Simulation summary

r²SCAN+rVV10 gives CuSi4O8N2Cl (#11) a bulk modulus of 44 GPa.
r2SCAN gives Sc2RuSi (#225) a bulk modulus of 132 GPa.